{"formula": "alpha′-Ag3In", "sg": "Pm-3m", "case": "+3.38% shear strain between [001] and [110]", "xc": "HSE06", "lowest optical-branch frequency at the BZ center (negative for an imaginary mode) [1/cm]": 89.44}